At the HSE06-D3(BJ) on r²SCAN+rVV10 geometries level, a 0°-aligned PtSe2-on-HfS2 heterobilayer shifting laterally from AbC AbC to AbC BcA registry (sites lettered from the bottom, anions in capitals, strained to a common lattice) (remark: not checked against measurements) shows a change in electrostatic potential difference across the slab (vacuum above minus vacuum below) of 68.4 mV and a magnitude of ΔP_2D/2 on switching (out-of-plane dipole per unit area) of 0.303 pC/m.
At the HSE06-D3(BJ) on r²SCAN+rVV10 geometries level, an α-In2Se3 bilayer with outward-facing fourfold-coordinated sides along the AbBcA BaCcB → AbBcA CbAaC sliding path (at -1% biaxial strain, sites lettered from the bottom, anions in capitals) (remark: not checked against measurements; a layer's own planes slip at some shifts, so it may keep its form only by symmetry) shows a change in electrostatic potential difference across the slab (vacuum above minus vacuum below) of -26.9 mV and a magnitude of ΔP_2D/2 on switching (out-of-plane dipole per unit area) of 0.119 pC/m.
According to optB86b-vdW, a parallel bilayer of HfS2 on H-MoTe2 sliding from AbA BcA to AbA CaB stacking (sites lettered from the bottom, anions in capitals, strained to a common lattice) (remark: not checked against measurements; rough, as the gap is nearly or fully closed) has a change in electrostatic potential difference across the slab (vacuum above minus vacuum below) of 8.1 mV and a magnitude of ΔP_2D/2 on switching (out-of-plane dipole per unit area) of 0.036 pC/m.
According to HSE06-D3(BJ) on r²SCAN+rVV10 geometries, a bilayer of MoSSe (S-Mo-Se from the bottom) sliding from AbA BcB to AbA CaC stacking (sites lettered from the bottom, anions in capitals) (remark: not checked against measurements) has a change in electrostatic potential difference across the slab (vacuum above minus vacuum below) of 100.5 mV and a magnitude of ΔP_2D/2 on switching (out-of-plane dipole per unit area) of 0.445 pC/m.
According to HSE06-D3(BJ) on r²SCAN+rVV10 geometries, a bilayer of MoSSe (S-Mo-Se from the bottom) on WSe2 sliding from AbA BcB to AbA CaC stacking (sites lettered from the bottom, anions in capitals, strained to a common lattice) (remark: not checked against measurements) has a change in electrostatic potential difference across the slab (vacuum above minus vacuum below) of 107.8 mV and a magnitude of ΔP_2D/2 on switching (out-of-plane dipole per unit area) of 0.477 pC/m.
According to HSE06-D3(BJ) on r²SCAN+rVV10 geometries, a parallel bilayer of MoS2 sliding from AbA BcB to AbA CaC stacking (at -2% biaxial strain, sites lettered from the bottom, anions in capitals) (remark: not checked against measurements) has a change in electrostatic potential difference across the slab (vacuum above minus vacuum below) of 88.3 mV and a magnitude of ΔP_2D/2 on switching (out-of-plane dipole per unit area) of 0.391 pC/m.
According to HSE06-D3(BJ) on r²SCAN+rVV10 geometries, a 0°-aligned HfSe2-on-ZrSe2 heterobilayer shifting laterally from AbC AbC to AbC BcA registry (sites lettered from the bottom, anions in capitals, strained to a common lattice) (remark: not checked against measurements) has a change in electrostatic potential difference across the slab (vacuum above minus vacuum below) of -17.6 mV and a magnitude of ΔP_2D/2 on switching (out-of-plane dipole per unit area) of 0.078 pC/m.
According to HSE06-D3(BJ) on r²SCAN+rVV10 geometries, antiparallel BL SnS2 in the AbC AcB → AbC BaC sliding transition (under a vertical pressure of 4 GPa, sites lettered from the bottom, anions in capitals) (remark: not checked against measurements) has a change in electrostatic potential difference across the slab (vacuum above minus vacuum below) of -74.1 mV and a magnitude of ΔP_2D/2 on switching (out-of-plane dipole per unit area) of 0.328 pC/m.